[DFT (r2SCAN)] TaNb4 (R-3m), on the lattice of TaMo4: mean distance to the nearest neighbour = 2.724 Å, mean distance from the Nb site to its 8 nearest neighbours = 2.747 Å
[DFT (r2SCAN)] B2Al4AsSb5 (P3m1), +6.75% shear strain between [0001] and [1-100]: mean distance to the nearest neighbour = 2.431 Å, shortest distance from As to its first shell of neighbours = 2.459 Å, longest distance from As to its first shell of neighbours = 2.513 Å